- Al₂TeI₂, freestanding sheet: DFT (LDA) DOS within ~0.2 eV of E_F 0.351 states/eV per atom
- Ta₃Si₅ in P4/mmm, at 15 GPa: DFT-PBEsol DOS within ~0.2 eV of E_F 0.741 states/eV per atom